[r2SCAN+rVV10] amorphous HfO2 with 6.7 OH/nm², reaction O-H* + HfCp2Cl2 → O-Hf(C5H5)2Cl* + HCl (HfCp2Cl2 = dichlorobis(cyclopentadienyl)hafnium), 1.19 nm² of surface per supercell (remark: one patch of a glass that a learned potential made): length of the new Hf-O bond in the product = 1.93 Å
[r2SCAN+rVV10] amorphous SiO2 after drying, with exposed, strained Si and a free OH coverage of 1.4 per nm², reaction HfCp(NMe2)3 → Hf(C5H5)(NMe2)2* + NMe2* (opening one of the surface's Si-O bonds; HfCp(NMe2)3 = (cyclopentadienyl)tris(dimethylamido)hafnium), 1.45 nm² of surface per supercell (remark: one patch of a glass that a learned potential made; the slab has a lower form): length of the new Hf-O bond in the product = 2.01 Å, length of the new N-Si bond in the product = 1.69 Å